At the r2SCAN on HSE06 geometries level, interstitial H next to interstitial H in theta-Al2O3 (space group C2/m) (charge -1, spin 1/2, about C1 symmetry, nucleus: O with 3 Al at 1.76 to 1.86 Å, 2.34 Å from the atom with the most spin) (remark: this charge is never the stable one) shows a CQ(¹⁷O) of 3.63 MHz and a Voronoi atomic spin population ρ of 0.043 electrons.
At the ωB97M-V//ωB97X-D3(BJ) level, the gas-phase dissociation YCl2(NiPr2)⁻ (rearranged) → YCl(NiPr2)⁻ (rearranged) + Cl (remark: not checked against measurements) shows an energy of dissociation at 0 K of 5.35 eV.
At the HSE06 on r2SCAN geometries level, H_O-doped MgZnO2 (Pmc21) at 3.12% site fraction, 1.3×10²¹ H/cm³ (ordered alloy, periodic array of neutral dopants, site beside 2 Mg and 2 Zn, at the undoped r2SCAN lattice, site symmetry m, no spin-orbit coupling) (remark: not checked against measurements; another form is close in energy, and other methods may prefer it) shows a rigid-band Fermi level above the CBM of the pristine host at the same electron density of 1.103 eV and a Fermi-level density of states N(EF) for the same number of electrons in rigid host bands of 2.2e+21 per eV per cm³.
At the RPBE molecular dynamics level, one impact of a neutral 25 eV Ne atom on silicon (100) (clean p(2×2) buckled-dimer starting surface, added fluorine coverage 13.5 nm⁻²) (0° incidence (along the normal), aimed 0.1 Å from the top Si atom, passing an F 0.8 Å above the top at 1.30 Å and another F 0.6 Å above the top at 1.50 Å, slab temperature 0 K) (remark: not checked against measurements; one trajectory, not a mean) shows a largest depth attained by Ne along the inward normal from the uppermost host atom (negative above it) of -1.08 Å and a peak recoil energy among slab atoms of 7.88 eV.
At the transition-state theory on r2SCAN+rVV10 level, one HF molecule in amorphous SiOₓ with x = 1.5 (modelled as Si44O66) (remark: not checked against measurements; the glass is a bond-switching model; may hold only below about 10^2 Pa; uncertain by an order of magnitude or more; a real film may be far more permeable; in some cells a lower path may be missing) shows a base-10 logarithm of the dilute-gas permeability P in mol/(m s Pa) at 25 °C, median across 5 cells of -17.1.
According to RPBE//rev-vdW-DF2, atomic C on AlCl-precovered (6.6 nm⁻²) Al/Co-terminated CoAl(110) (simulation cell of 0.91 nm² in the surface plane) (remark: the same calculation in rev-vdW-DF2 missed its lab check on clean surfaces) has a formation energy referenced to gas-phase CH4 and H2 of 2.25 eV and a change in adsorption energy relative to the clean surface (positive = weaker binding) of 0.30 eV.
According to r²SCAN, an O atom (neighbours Ga at 1.85 Å (which has 4 O), Ga at 1.86 Å (4 O), In at 2.23 Å (5 O); 2.84 Å from the defect) at an O vacancy holding one H (charge +1; as H on metal; the missing O was bonded to 1 In and 2 Ga; nearest metals Ga at 2.1 Å, In at 2.5 Å, Ga at 2.6 Å, Ga at 3.2 Å and Ga at 3.4 Å) in amorphous In-Ga-Zn oxide (In:Ga:Zn = 1:4:1) (remark: not checked against measurements; a learned potential made the glass; without the cell's charged background, about 0.2 eV higher per unit of positive charge; with the core hole its sign may differ) has an O 1s XPS binding energy shift (initial-state approximation) referenced to the mean of all O sites in the defect-free film of 0.65 eV and an initial-state O 1s core-level shift (CLS) from the same atom's binding energy in the pristine structure of 0.34 eV.
At the r²SCAN level, grain boundary diffusion of Si in bcc W along the Σ3(111)[1-10] symmetric tilt boundary (remark: this method missed its lab check) shows a total activation energy for diffusion along [1-10] of 2.43 eV, a total activation energy for diffusion along [11-2] of 2.43 eV, an activation energy in the easiest direction minus the bulk value of -2.83 eV and a difference between grain-boundary and bulk activation energies plus segregation energy (lowest-barrier direction) of -4.47 eV.
At the DD-PBE0 on HSE06 geometries level, F on O's site next to Si on Hf's site in HfSiO4 (space group I41/amd) (charge 0, spin 1/2, about C1 symmetry, nucleus: Si with 3 O at 1.70 to 1.75 Å, part of the defect and with the most spin) (remark: the isotropic part lacks core polarization) shows an isotropic part of the ²⁹Si hyperfine tensor of -2380 MHz and an A_dip(²⁹Si) (A∥ = A_iso + 2A_dip) of -54.7 MHz.
According to LC-ωPBE-D3(BJ)/SMD//B3LYP-D4 with no outer waters, the aqueous conversion of [Ni(C5H7O2)2(H2O)2] (octahedral, triplet, ligand bound by 4 carbonyl O) to [Ni(C5H7O2)2(H2O)] (square pyramidal, triplet, ligand bound by 4 carbonyl O) (balanced by liquid water; ligand, in any protonation state: acetylacetonate) (remark: not checked against measurements) has a ΔG⦵ at 25 °C of 8.3 kJ mol⁻¹.
According to RPBE//r2SCAN+rVV10, the reaction GaCl3(g) → GaCl2* + Cl* (dissociative adsorption; GaCl2 goes to the N rest atom and Cl to the Al adatom) at an adatom and the nearest rest atom (bare Al and bare N) on AlN(000-1)-(2×2)-Al_ad, clean surface (1.00 nm² slab cell) (remark: not checked against measurements; other bonds change too) has a ΔE_rxn from the separated reactants to the product of -3.85 eV.
According to PBEsol ΔSCF on r2SCAN+rVV10 geometries, a Si atom (bonded to 3 H and Si, and to O of the surface) of intact adsorbed Si2H6 on hydroxylated wurtzite ZnO(0001), with 5.6 bridging OH per nm² (coverage 0.92 per nm²) (remark: its lab check passed, but had no case like this; the slab has an unscreened polarization field; the slab's own field lowers the top's lines by roughly 0.2 eV against the substrate's; at best metastable, as a reacted form is lower; a bond of the surface opens) has an EB(Si 2p3/2) (adsorbate-free surface E_vac = 0, calibrated to one experimental line) of 104.10 eV.
At the r²SCAN level, a Ga atom (bonded to 5 O; 3.28 Å from the defect) at interstitial H (charge -1; as H on metal; nearest metals Ga at 1.7 Å, Ga at 2.0 Å, In at 3.1 Å, In at 3.1 Å and In at 3.3 Å) in amorphous InGaO_x (In/Ga = 1/1) (remark: not checked against measurements; a learned potential made the glass; usually not the lowest form at this charge; without the cell's charged background, about 0.2 eV higher per unit of positive charge; with the core hole its sign may differ) shows a Ga 1s XPS binding energy shift (initial-state approximation) referenced to the mean of all Ga sites in the defect-free film of 0.04 eV and an initial-state Ga 1s core-level shift (CLS) from the same atom's binding energy in the pristine structure of -0.07 eV.
According to HSE06, a lead-for-gallium substitution in β-Ga2O3 (space group C2/m, #12) (charge 0, spin 1/2, on the Ga site with 6 O at a mean 2.00 Å, about Cs symmetry, nucleus: O with 3 Ga at 1.86 to 2.07 Å and 1 Pb at 2.34 Å, 2.34 Å from the atom with the most spin, mean of 2 alike) (remark: this charge is never the stable one) has an isotropic hyperfine interaction with the oxygen-17 nucleus of -52.7 MHz, a uniaxial hyperfine constant b of the oxygen-17 nucleus (A∥ = a + 2b) of -11.4 MHz, a CQ(¹⁷O) of -2.65 MHz, a quadrupole asymmetry parameter of 0.70, a Voronoi atomic spin population ρ of 0.070 electrons and a spin-up minus spin-down s occupation in the atom's PAW sphere of 0.006 electrons.
According to HSE06 + transition-state theory with r2SCAN prefactors, H_i in amorphous InGaZnO4 with a low mass density of 4.75 g/cm³ (168-atom supercell, sample 3) (remark: a learned potential made the glass; the activation energy is too high, to judge by measurements) has a log10(D [cm²/s]) (q = +1, T = 100 °C) of -22.6, a log10(D [cm²/s]) (q = +1, T = 200 °C) of -18.1, a log10(D [cm²/s]) (q = +1, T = 300 °C) of -15.3 and a log10(D [cm²/s]) (q = +1, T = 400 °C) of -13.2.
At the LAK on r2SCAN geometries level, an In atom (bonded to 6 O; 3.37 Å from the defect) at interstitial H (charge -1; as a hydroxyl; nearest metals Zn at 2.3 Å, Zn at 2.4 Å, Ga at 2.7 Å, Zn at 2.9 Å and Ga at 3.0 Å) in a-InGaZnO (In:Ga:Zn = 2:1:3) (remark: such values missed their lab check, which had only other elements; a learned potential made the glass; it may ionize in a larger cell; metals trap two of the electrons, and in HSE06 such forms are almost never as stable as charge +1) shows a C_Q (e²qQ/h) of ¹¹⁵In of -209 MHz.